When hexagonal CaNiSi2 (#194) is calculated with PBEsol, the DOS within ~0.2 eV of EF is 0.322 states/eV per atom.

When hexagonal WCu5 (#189) (with the lattice vectors of WNi5) is calculated with r²SCAN, the DOS within ~0.2 eV of EF is 0.302 states/eV per atom.

We ran r²SCAN on BaLiPt (P4/nmm) (remark: doubtful) and found that its DOS within ~0.2 eV of EF is 0.492 states/eV per atom.

We ran BEEF-vdW on tetragonal InGaAsSb (#123) and found that its DOS within ~0.2 eV of EF is 0.624 states/eV per atom and its mean carrier speed at the Fermi energy is 7.589 10⁵ m/s.

When orthorhombic MoP2 (#36) (at 9 GPa) is calculated with rev-vdW-DF2, the DOS within ~0.2 eV of EF is 0.163 states/eV per atom.

We ran r²SCAN on hexagonal SrLa2Cu3Ag3 (#189) (under uniaxial strain of -1.6% in the [11-20] direction) and found that its DOS within ~0.2 eV of EF is 0.618 states/eV per atom, its total energy per atom referenced to zero strain is 0.737 meV atom⁻¹ and its uniaxial stress (+ tensile, − compressive) is -0.622 GPa.

When AuAg3 (Pmm2) is calculated with HSE06 (remark: doubtful), the DOS within ~0.2 eV of EF is 0.247 states/eV per atom and the mean carrier speed at the Fermi energy is 13.74 10⁵ m/s.

When Nb2PdS4 (C2/m) is calculated with HSE06, the DOS within ~0.2 eV of EF is 0.235 states/eV per atom.

When CsBe4Sb3 (P4/mmm) (on the lattice of CsBe4As3) is calculated with LDA, the DOS within ~0.2 eV of EF is 0.083 states/eV per atom.

When trigonal WTi2SiC4 (#156) is calculated with PBEsol, the DOS within ~0.2 eV of EF is 0.328 states/eV per atom.

When orthorhombic AgCuCoSn (#47) (strained +1.5% in shear between [010] and [100]) is calculated with optB88-vdW, the DOS within ~0.2 eV of EF is 0.730 states/eV per atom, the mean carrier speed at the Fermi energy is 3.313 10⁵ m/s, the total energy per atom referenced to zero strain is 0.917 meV atom⁻¹ and the shear stress component is 1.223 GPa.

When cubic ScTiMn4 (#216) (↑↑↓↓ spin order) is calculated with r²SCAN, the DOS within ~0.2 eV of EF is 0.780 states/eV per atom and the max. atomic spin moment ms is 2.495 μB.